a Sc$_2$AsS(11$\bar{2}$0) slab (R$\bar{3}$m) (3.7 Å thick layer) was studied in r2SCAN meta-GGA, where its mean nearest-neighbour distance equals 2.490 Å, its slab thickness between the outermost nuclei equals 2.477 Å and its minimum atomic pair distance r$_{min}$ equals 2.462 Å. Within r2SCAN meta-GGA, a ZnCu$_5$Mg$_4$(110) slab (P4/mmm) (8.7 Å thick layer) is found to have a mean nearest-neighbour distance of 2.582 Å, a slab thickness between the outermost nuclei of 7.256 Å and a minimum atomic pair distance r$_{min}$ of 2.472 Å. Within DFT (PBEsol), a (110)-oriented film of GaAuZr (thickness ≈ 13 Å, Al substituted for the outermost Ga) is found to have a mean nearest-neighbour distance of 2.652 Å, a distance between the outermost atomic planes of 11.03 Å and a nearest-neighbour distance from a substitution site to the rest of the slab of 2.589 Å. a V$_2$Sc(100) slab (I4/mmm) (7.9 Å thick layer) was studied in r2SCAN meta-GGA, where its mean nearest-neighbour distance equals 2.563 Å, its slab thickness between the outermost nuclei equals 6.426 Å and its minimum atomic pair distance r$_{min}$ equals 2.360 Å. a PtCaAs(11$\bar{2}$0) slab (P$\bar{6}$m2) (6.3 Å thick layer) was studied in r2SCAN meta-GGA, where its mean nearest-neighbour distance equals 2.607 Å, its slab thickness between the outermost nuclei equals 4.717 Å and its minimum atomic pair distance r$_{min}$ equals 2.363 Å. Within r2SCAN meta-GGA, a Cu$_4$Ni$_4$Pd(001) slab (I4/mmm) (5.3 Å thick layer) is found to have a mean nearest-neighbour distance of 2.444 Å, a slab thickness between the outermost nuclei of 3.865 Å and a minimum atomic pair distance r$_{min}$ of 2.371 Å. an AuBa$_2$P(11$\bar{2}$0) slab (R3m) (6.8 Å thick layer) was studied in HSE06 hybrid DFT, where its mean nearest-neighbour distance equals 3.071 Å, its slab thickness between the outermost nuclei equals 4.582 Å and its minimum atomic pair distance r$_{min}$ equals 2.923 Å. Within r2SCAN meta-GGA, an Ag$_3$Au$_2$Y$_3$(10$\bar{1}$0) slab (P$\bar{6}$2m) (12.8 Å thick layer) is found to have a mean nearest-neighbour distance of 2.914 Å, a slab thickness between the outermost nuclei of 10.96 Å and a minimum atomic pair distance r$_{min}$ of 2.865 Å. Within r2SCAN meta-GGA, a CuSrP(11$\bar{2}$0) slab (P$\bar{6}$m2) (14.1 Å thick layer) is found to have a mean nearest-neighbour distance of 2.540 Å, a slab thickness between the outermost nuclei of 12.41 Å and a minimum atomic pair distance r$_{min}$ of 2.215 Å. Within HSE06 hybrid DFT, the (010) surface of InGaB2As4 (P1) (5.5 Å film) is found to have a mean nearest-neighbour distance of 2.184 Å, a slab thickness between the outermost nuclei of 4.372 Å and a minimum atomic pair distance r$_{min}$ of 2.029 Å. Within r2SCAN meta-GGA, the (100) surface of TiTaMo4 (Cmmm) (4.4 Å film) is found to have a mean nearest-neighbour distance of 2.562 Å, a slab thickness between the outermost nuclei of 2.148 Å and a minimum atomic pair distance r$_{min}$ of 2.507 Å. a Hg$_2$CdS$_3$(100) slab (Imm2) (8.3 Å thick layer) was studied in HSE06 hybrid DFT, where its mean nearest-neighbour distance equals 2.481 Å, its slab thickness between the outermost nuclei equals 6.631 Å and its minimum atomic pair distance r$_{min}$ equals 2.469 Å.